Computed values

1. As dangling bond (backed by one Al, one Ga and one In) with added H near the interface of Al2O3 on As-terminated In0.5Ga0.5As(001), d = 1.1 Å into In₀.₅Ga₀.₅As, interface 1: upper As-term. In₀.₅Ga₀.₅As(001)/Al₂O₃: r2SCAN (remark: one site in one model; a lower structure may be missing; not checked against measurements) binding energy (positive if bound) relative to interstitial H 9.1 Å into the In0.5Ga0.5As (Fermi level at the VBM of In0.5Ga0.5As) 1.01 eV, binding energy (positive if bound) relative to interstitial H 9.1 Å into the In0.5Ga0.5As (Fermi level at mid-gap of In0.5Ga0.5As) 1.21 eV, binding energy (positive if bound) relative to interstitial H 9.1 Å into the In0.5Ga0.5As (Fermi level at the CBM of In0.5Ga0.5As) 1.40 eV